{"compound": "Hf₃TaS₂Te₅Se", "space_group": "Pm, No. 6", "system": "-1.5% (010) biaxial strain", "method": "r2SCAN meta-GGA", "density of states within about 0.4 eV of the Fermi energy [states/eV per atom]": 0.358}